First-principles data

wurtsalt N2ZnZr, neutral vacant nitrogen site (VN), N-rich regime by r²SCAN → E_f 3.27 eV
tetragonal AgIn2SbTe2 (space group I-4m2), neutral vacant silver site (VAg), Ag-rich regime by r2SCAN+rVV10 → E_f 0.38 eV
tetragonal AgCuGaInTe4 (space group I-4), neutral vacant copper site (VCu), Cu-rich regime by r2SCAN+rVV10 → E_f 0.16 eV
rhombohedral Sb2SnTe4 (space group R-3m), neutral vacant tellurium site (VTe), Te-rich regime by r2SCAN+rVV10 → E_f 1.69 eV
rhombohedral Bi3InTe6 (space group R3m), neutral vacant tellurium site (VTe), Te-rich regime by r2SCAN+rVV10 → E_f 0.88 eV
cubic GaNi3 (space group Pm-3m), neutral vacant nickel site (VNi), Ni-rich regime by r²SCAN → E_f 1.49 eV
cubic Ru2ScTa (space group Fm-3m), neutral vacant tantalum site (VTa), Ta-rich regime by r²SCAN → E_f 3.82 eV
rhombohedral MgMnTe2 (space group R3m), neutral vacant tellurium site (VTe), Te-rich regime by r2SCAN+rVV10 → E_f 3.80 eV
orthorhombic Cu2GeTe4Tl2 (space group Fmm2), neutral vacant copper site (VCu), Cu-rich regime by r²SCAN → E_f -0.01 eV
cubic AgCeCuIn (space group F-43m), neutral vacant copper site (VCu), Cu-rich regime by r²SCAN → E_f 0.23 eV
orthorhombic AlAuCa (space group Pnma), neutral vacant aluminum site (VAl), Al-rich regime by r²SCAN → E_f 1.36 eV
triclinic MnNbO4 (space group P-1), neutral vacant oxygen site (VO), O-rich regime by r²SCAN → E_f 3.53 eV
tetragonal Ga2Mg4N (space group I41/amd), neutral vacant nitrogen site (VN), N-rich regime by r²SCAN → E_f 2.70 eV
trigonal GeSiTe3 (space group P-31m), neutral vacant tellurium site (VTe), Te-rich regime by r2SCAN+rVV10 → E_f 1.48 eV
Pr2CrN3 (space group Immm), neutral N vacancy, N-rich by r2SCAN+rVV10 → E_f 0.36 eV
monoclinic Bi4Pb7Se13 (space group C2/m), neutral vacant selenium site (VSe), Se-rich regime by r²SCAN → E_f 1.96 eV
monoclinic C3Ta2V (space group C2/m), neutral vacant carbon site (Va_{C}), C-rich regime by r²SCAN → E_f 0.14 eV
Ba2MoO4 (space group I4/mmm), neutral O vacancy, O-rich by r²SCAN → E_f 5.37 eV
Lu2Sn2O7 (space group Fd-3m), neutral O vacancy, O-rich by r²SCAN → E_f 3.85 eV
calcite-type BInO3, neutral vacant boron site (VB), B-rich regime by r²SCAN → E_f 10.34 eV
orthorhombic Cd2MgSe3 (space group Imm2), neutral vacant selenium site (VSe), Se-rich regime by r2SCAN+rVV10 → E_f 3.17 eV
orthorhombic BiSbSe3 (space group Pnma), neutral Se vacancy, Se-rich by r2SCAN+D4 → E_f 1.70 eV
delafossite AgLuO2 (space group R-3m), neutral vacant oxygen site (VO), O-rich regime by r²SCAN → E_f 4.68 eV
rhombohedral CuN2Ti4 (space group R-3m), neutral vacant nitrogen site (VN), N-rich regime by r²SCAN → E_f 4.38 eV